First-principles data

formula  symmetry  case  method  remark  result  observed
GeSe  -  nanosheet  HSE06@PBE  -  CBM depth below vacuum 3.23 eV  -
Sr4IBr7  Cm  -  TPSS  doubtful  reciprocal of the direction-averaged inverse hole effective mass 2.297 mₑ  -
Si7C6Ge  R3m  -  GFN1-xTB (tight binding)  -  atomic volume 13.1 Å³ per atom  -
Na2Ag8Te3Se3  Pmm2  -  PBEsol  -  atomic volume 23.3 Å³ per atom  -
Li2CSe3  C2/m  -  PBE  doubtful: the gap is so narrow that the bands may be inverted  reciprocal of the direction-averaged inverse hole effective mass 0.741 mₑ  -
Sc3GaN4  R-3m  -1.2% biaxial strain in the (0001) plane  PBEsol  -  a 3.099 Å; c-axis length 30.43 Å; ρ_calc 5.129 g/cm^3; average distance from each atom to its closest neighbor 2.184 Å; shortest Sc–X distance (X in the first shell) 2.198 Å; maximum distance from Sc to its first-shell neighbors 2.216 Å  -
wurtzite SiC  -  +0.75% (10-10) biaxial strain  PBEsol  -  c-axis length 5.088 Å; ρ_calc 3.174 g/cm^3; average distance from each atom to its closest neighbor 1.887 Å; shortest Si–X distance (X in the first shell) 1.887 Å; maximum distance from Si to its first-shell neighbors 1.910 Å; strain along the (10-10) plane normal -0.242 %  unstrained SiC (2H wurtzite, P63mc): density = 3.2 g/cm³ (single crystal, X-ray density, X-ray diffraction); unstrained SiC (2H, P63mc): a = 3.076, c = 5.058 Å
InAl3P2As2  Pmm2  [100] axis strained by +1.6%, remaining dimensions unchanged  GLLB-SC  -  reciprocal of the direction-averaged inverse hole effective mass 0.303 mₑ  -